Simulation summary

DFT (r2SCAN) gives an In atom (bonded to 5 O; to 6 O without the defect; 2.98 Å from the defect) at an O vacancy holding one H (charge +1; as H on metal; the missing O was bonded to 1 In, 1 Ga and 2 Zn; nearest metals Zn at 1.7 Å, Zn at 1.8 Å, Ga at 2.1 Å, In at 3.0 Å and Zn at 3.2 Å) in amorphous InGaZnO4 (cooled at 3 K/ps) (remark: not checked against measurements; a learned potential made the glass; includes a lasting rearrangement of the glass; without the cell's charged background, about 0.2 eV higher per unit of positive charge; with the core hole its sign may differ) an initial-state In 1s binding-energy shift (relative to its element's mean in the defect-free film) of 0.17 eV and an initial-state In 1s binding-energy shift (relative to the same atom without the defect) of 0.20 eV.